DFT results

hybrid DFT (HSE06) predicts that As on Al's site in wurtzite AlN (P63mc) (charge -1, spin 1/2, about Cs symmetry, nucleus: Al with 4 N at 1.89 to 1.90 Å, 2.81 Å from the atom with the most spin, mean of 2 alike) (remark: this charge is never the stable one; the isotropic part lacks core polarization) has a ²⁷Al Fermi contact coupling A_iso of -2.41 MHz and a ²⁷Al anisotropic hyperfine constant b (A∥ = a + 2b) of 1.97 MHz. hybrid DFT (HSE06) predicts that a P-on-Al substitution in alpha-Al2O3 (charge -3, spin 1/2, about C1 symmetry, nucleus: Al with 6 O at 1.83 to 1.98 Å, 4.49 Å from the atom with the most spin) (remark: this charge is never the stable one; the isotropic part lacks core polarization) has a ²⁷Al Fermi contact coupling A_iso of 19.2 MHz and a ²⁷Al anisotropic hyperfine constant b (A∥ = a + 2b) of 1.21 MHz.